Simulation summary

At the r²SCAN+rVV10 level, Cs2BeTiS4 [No. 70] shows a volume of 29.1 Å³/atom.

According to r²SCAN, CaLa9Y2 [No. 123] has a volume of 38.5 Å³/atom.

At the r²SCAN level, Ca3Ru [No. 62] shows a volume of 28.7 Å³/atom.

At the r²SCAN level, Zr2PdBe2 [No. 127] shows a volume of 15.3 Å³/atom.

According to r²SCAN, BaNiZn3 [No. 63] has a volume of 19.6 Å³/atom.

According to r²SCAN, Ti6RhIr5 [No. 12] has a volume of 14.8 Å³/atom.

At the r²SCAN+U level, K2UBrCl6 [P1] shows a volume of 36.3 Å³/atom.

According to r²SCAN, ZrVGa [No. 62] has a volume of 17.6 Å³/atom.